Computed values

Within PBEsol (partly with r2SCAN force constants) + T-matrix and Boltzmann transport, Co on Al's site in wurtzite AlN (space group P63mc) (charge +1, 5 unpaired electrons, no free-carrier scattering, averaged over directions) (remark: the same calculation in r2SCAN missed its lab check on dopants that give free carriers; the defect's scattering is probably a little low; leaves out scattering by the defect's spin or reorientation) is found to have a defect concentration n_d that lowers κ_L by 10% at room temperature of 8.4e+18 cm⁻³ and a defect concentration n_d that lowers κ_L by 50% at room temperature of 1.2e+20 cm⁻³. Within HSE06 (partly with r2SCAN force constants) + T-matrix and Boltzmann transport, a vanadium substitutional on Zn in IGZO (space group R3m, no. 160) (orientationally averaged, ordered configuration, +1 charge state with 2 unpaired electrons, without scattering by free carriers) (remark: the same calculation in r2SCAN missed its lab check on dopants that give free carriers; the defect's scattering is probably a little low; leaves out scattering by the defect's spin or reorientation; the real, disordered material conducts heat much less well) is found to have a defect concentration n_d that lowers κ_L by 10% at room temperature of 2.4e+20 cm⁻³. A Ba substitutional on In (BaIn) in bixbyite diindium trioxide (space group Ia-3, no. 206) (In site with S6 symmetry, charge state -1, free-carrier scattering neglected) was studied in PBEsol (partly with r2SCAN force constants) + T-matrix and Boltzmann transport (remark: the same calculation in r2SCAN missed its lab check on dopants that give free carriers; the defect's scattering is probably a little low; rough, as an atom is too loosely held to be harmonic), where its defect concentration n_d that lowers κ_L by 10% at room temperature equals 1.4e+19 cm⁻³ and its defect concentration n_d that lowers κ_L by 50% at room temperature equals 4.3e+20 cm⁻³. Within HSE06 (partly with r2SCAN force constants) + T-matrix and Boltzmann transport, interstitial Fe in wurtzite GaN (space group P63mc) (charge +1, 3 unpaired electrons, no free-carrier scattering, averaged over directions) (remark: the same calculation in r2SCAN missed its lab check on dopants that give free carriers; the defect's scattering is probably a little low; leaves out scattering by the defect's spin or reorientation) is found to have a defect concentration n_d that lowers κ_L by 10% at room temperature of 6.1e+18 cm⁻³ and a defect concentration n_d that lowers κ_L by 50% at room temperature of 8.8e+19 cm⁻³.